DFT results

| Crystal | Symmetry | Functional | Result |
|---|---|---|---|
| CuHf3Pt12 | No. 123 | r2SCAN | interband contribution to ε2 at 3 eV 20; interband contribution to ε2 at 5 eV 10 |
| CaAg8 | I4/mmm | r2SCAN | interband contribution to ε2 at 0.5 eV 124; interband contribution to ε2 at 0.75 eV 47; interband contribution to ε2 at 1 eV 19; interband contribution to ε2 at 1.25 eV 9.5; interband contribution to ε2 at 1.5 eV 6.7; interband contribution to ε2 at 2 eV 5.2 |
| AgAl2Mg2 | No. 12 | r2SCAN | interband contribution to ε2 at 0.5 eV 60; interband contribution to ε2 at 0.75 eV 43; interband contribution to ε2 at 1 eV 34; interband contribution to ε2 at 1.25 eV 43; interband contribution to ε2 at 1.5 eV 47; interband contribution to ε2 at 2 eV 34 |
| MoV | No. 65 | r2SCAN | interband contribution to ε2 at 3 eV 23; interband contribution to ε2 at 5 eV 14 |